DFT results

1. V2In in I4/mmm, (110) surface, 8.9 Å film: LDA density of states within about 0.2 eV of the Fermi level 1.126 states/eV per atom
2. Al₄PtIr₃(110) surface in P4/mmm, film 4.1 angstroms in thickness: MS-PBEl density of states within about 0.2 eV of the Fermi level 0.618 states/eV per atom
3. Zn₂Cu₄Y₃(110) surface in C2/m, film 11.6 angstroms in thickness: r²SCAN+rVV10 density of states within about 0.2 eV of the Fermi level 0.700 states/eV per atom
4. Ti₂Zr₂C₃ in C2/m: WC density of states within about 0.2 eV of the Fermi level 0.446 states/eV per atom
5. InPdPtCa(110) surface in F4̄3m, film 4.7 angstroms in thickness: PBEsol (remark: doubtful) density of states within about 0.2 eV of the Fermi level 0.333 states/eV per atom
6. Ga₄Co₃ in R3̄m: PBEsol density of states within about 0.2 eV of the Fermi level 0.711 states/eV per atom, shear modulus (Hill average) 77.31 GPa, Young's modulus (Hill average) 200.9 GPa, elastic constant C11 288.8 GPa, elastic constant C12 122.8 GPa, elastic constant C13 97.44 GPa
7. CoTiAs(010) surface in Pnma, film 7.3 angstroms in thickness: vdW-DF-cx density of states within about 0.2 eV of the Fermi level 0.881 states/eV per atom
8. Cu₂AgPt(100) surface in I4/mmm, film 6.0 angstroms in thickness: PBEsol (remark: doubtful) density of states within about 0.2 eV of the Fermi level 0.305 states/eV per atom